Computed values

When a carbon-for-boron substitution (CB) in tetragonal FeMo2B2 (P4/mbm) (1/12 substitution) is calculated with MACE-MPA-0 (machine-learned potential), the substitution energy is 1.72 eV. When a magnesium-for-palladium substitution (MgPd) in B2 AlPd (Pm-3m) (1/16 substitution) is calculated with DFT (PBEsol), the substitution energy is 1.91 eV. We ran PET-OMAD-S+D3(BJ) (machine-learned potential) on a vanadium-for-tin substitution (site 2 of 2) in trigonal ordered Sn0.8Ge0.2Se2 (P-3m1) (1/12 substitution) (remark: doubtful: it relaxed to a cell whose proportions differ from the given one's by over 8%) and found that its substitution energy is -0.44 eV. We ran DFT (PBEsol) on an aluminum-for-silicon substitution (AlSi) in tetragonal Mn2WSi (P4/mmm) (1/8 substitution) and found that its substitution energy is 0.39 eV. When an antimony-for-tellurium substitution (SbTe) (site 2 of 3) in monoclinic ordered ZnS0.5Te0.5 (Cm) (1/9 substitution) is calculated with r2SCAN+SOC (remark: doubtful: it includes the strain energy of another functional's geometry), the substitution energy is 1.36 eV. When an oxygen-for-nitrogen substitution (ON) (next to 3 Al and 3 Y) in monoclinic Al2Sc2Y3N7 (C2/m) (1/21 substitution) is calculated with DFT (PBEsol) (remark: doubtful), the substitution energy is -3.08 eV. When a silicon-for-indium substitution (SiIn) in monoclinic InAsS (P21/m) (1/8 substitution) is calculated with vdW-DF-cx (remark: doubtful: it includes the strain energy of another functional's geometry), the substitution energy is 1.02 eV. When a silicon-for-germanium substitution (SiGe) (5-fold site) in tetragonal NiLaGe3 (I4mm) (1/15 substitution) is calculated with DFT (r2SCAN), the substitution energy is -0.01 eV. We ran DFT (r2SCAN) on a rubidium-for-cesium substitution (RbCs) in tetragonal PtCs2F4Cl2 (I4/mmm) (1/8 substitution) and found that its substitution energy is 0.16 eV. When a lanthanum-for-vanadium substitution (La_{V}) in paramontroseite VO2 (1/8 substitution) is calculated with DFT (PBEsol), the substitution energy is -2.12 eV. We ran SCAN+rVV10 on an indium-for-aluminum substitution (InAl) (site 2 of 2) in monoclinic Al3Nb2Hf4C3 (C2/c) (1/6 substitution) (remark: doubtful: it includes the strain energy of another functional's geometry) and found that its substitution energy is -0.02 eV. We ran AM05 on an indium-for-palladium substitution (InPd) in cubic Ni4PdTi (F-43m) (1/4 substitution) (remark: doubtful: it includes the strain energy of another functional's geometry) and found that its substitution energy is -0.43 eV. When a silver-for-indium substitution (AgIn) in Ni3Sn-type InNi3 (1/6 substitution) is calculated with hybrid DFT (HSE06) (remark: doubtful: it includes the strain energy of another functional's geometry), the substitution energy is 1.11 eV. When Ge substituting for Ga (site 3 of 4) in Ga4Al3N5P2 (Cm) (1 in 8) is calculated with mBEEF (remark: doubtful: it includes the strain energy of another functional's geometry), the substitution energy is 2.22 eV. When a zirconium-for-titanium substitution (ZrTi) in rhombohedral ordered Hf0.75Ti0.25Al2 (R3m) (1/4 substitution) is calculated with DFT (PBEsol), the substitution energy is -0.66 eV. We ran DFT (r2SCAN) on a cadmium-for-aluminum substitution (CdAl) in tetragonal ordered In0.25Ga0.5Al0.25P (I-4) (1/4 substitution) and found that its substitution energy is 2.03 eV. When a copper-for-zinc substitution (CuZn) in orthorhombic Zn2PdPt5 (Pbam) (1/8 substitution) is calculated with DFT (r2SCAN), the substitution energy is 0.95 eV. When a silicon-for-aluminum substitution (SiAl) (site 6 of 6) in trigonal Al6Cu3Co (P3m1) (1/18 substitution) is calculated with AM05 (remark: doubtful: it includes the strain energy of another functional's geometry), the substitution energy is 0.63 eV. When a nickel-for-aluminum substitution (NiAl) in hexagonal Al3Pd2Y (P6/mmm) (1/18 substitution) is calculated with DFT (r2SCAN), the substitution energy is 0.76 eV. We ran PET-MAD-S 1.6 (machine-learned potential) on a germanium-for-phosphorus substitution (GeP) in tetragonal ordered Mg0.5Hg0.5SnP2 (I-4) (1/16 substitution) and found that its substitution energy is 1.22 eV. We ran DFT (r2SCAN) on an indium-for-tin substitution (InSn) in hexagonal Sn3Y2La3 (P63/mcm) (1/12 substitution) and found that its substitution energy is 0.85 eV. When an indium-for-zinc substitution (InZn) (site 2 of 2) in orthorhombic ZnHgCdS3 (Pmm2) (1/4 substitution) is calculated with hybrid DFT (HSE06) (remark: doubtful: it includes the strain energy of another functional's geometry), the substitution energy is 1.35 eV. We ran BEEF-vdW on an indium-for-gallium substitution (InGa) (site 1 of 4) in monoclinic AlGa2AsSb2 (Pm) (1/8 substitution) (remark: doubtful: it includes the strain energy of another functional's geometry) and found that its substitution energy is 0.44 eV. When Co substituting for Mg in bridgmanite (MgSiO3) (Pnma) (1 in 8) is calculated with r2SCAN+rVV10, the substitution energy is 4.18 eV. We ran r2SCAN+rVV10 on a tungsten-for-molybdenum substitution (WMo) in tetragonal CuMo (P4/mmm) (1/16 substitution) and found that its substitution energy is 0.30 eV. We ran DFT (r2SCAN) on a lead-for-germanium substitution (PbGe) (site 2 of 3) in monoclinic Rh2YLaGe4 (C2/m) (1/16 substitution) and found that its substitution energy is 1.05 eV. We ran DFT (r2SCAN) on a tungsten-for-chromium substitution (WCr) in tetragonal CrTiHf2N4 (I-4m2) (1/4 substitution) (remark: doubtful) and found that its substitution energy is 1.60 eV. We ran hybrid DFT (HSE06) on a strontium-for-lanthanum substitution (SrLa) (8-fold site) in monoclinic Sn4Pd2La3 (C2/m) (1/12 substitution) and found that its substitution energy is 0.66 eV. We ran r2SCAN+SOC on Te substituting for P in YNiP2 (I-4m2) (1 in 18) (remark: doubtful: it includes the strain energy of another functional's geometry) and found that its substitution energy is 1.16 eV. When a tantalum-for-tungsten substitution (TaW) in orthorhombic WMg3N4 (Pmn21) (1/4 substitution) is calculated with hybrid DFT (HSE06) (remark: doubtful: it includes the strain energy of another functional's geometry), the substitution energy is 1.02 eV. When a bromine-for-sulfur substitution (BrS) (site 4 of 5) in triclinic ordered GaTe0.375S0.625 (P1) (1/10 substitution) is calculated with rVV10 (remark: doubtful), the substitution energy is 0.69 eV. We ran AM05 on Br substituting for Se in chalcopyrite CuInSe2 (I-42d) (1 in 16) (remark: doubtful: it includes the strain energy of another functional's geometry) and found that its substitution energy is 0.81 eV.